DFT results

[PBE] GaAl5P6 (P31m, trigonal), ε_biax = +1.6% in the (0001) plane, all other strains zero: minimum optical phonon frequency ω_min at the Γ point (imaginary modes negative) = 100.2 cm⁻¹
[r²SCAN] GeBi2Se2Te2 (Imm2, orthorhombic), at 2 gigapascals: lattice parameter along the a axis = 5.835 Å, b-axis length = 6.074 Å, length of lattice vector c = 11.94 Å, theoretical density = 7.090 g/cm3, average nearest-neighbor distance ⟨dNN⟩ = 2.747 Å, mean distance between the bismuth site and the 6 closest atoms = 3.017 Å
[RPBE] monoclinic AlNbO4 (C2/m) (remark: doubtful): orientationally averaged effective hole mass (harmonic average) = 3.193 mₑ
[PBE] GeSb2Te4, two-dimensional crystal, both in-plane lattice constants changed by +3% (remark: doubtful): CBM depth below vacuum = 5.3 eV
[PBEsol] HfSi3O8 (P3m1): formation energy = -2.8 eV per atom
[SevenNet-0 (machine-learned potential)] Ti2Si3C5 (P3m1, trigonal): C44 = 31.18 GPa, polycrystalline Poisson's ratio ν (Hill average) = 0.370, polycrystalline longitudinal sound velocity = 9.135 km s⁻¹, isotropic aggregate VS = 4.145 km s⁻¹, Debye temperature (elastic) = 617.4 K
[SCAN] TaAlSr2O6 (P4/mmm, tetragonal), +0.5% isotropic strain within the (001) plane (remark: doubtful): me* = 0.43 mₑ
[PBEsol] AlFeBi2O6 (R3, rhombohedral) (remark: not the ground state): lattice parameter along the a axis = 5.474 Å, length of lattice vector c = 13.56 Å, theoretical density = 8.451 g/cm3, average nearest-neighbor distance ⟨dNN⟩ = 1.996 Å, minimum distance from Al to its nearest neighbors = 1.884 Å, maximum distance from Al to its first-shell neighbors = 1.973 Å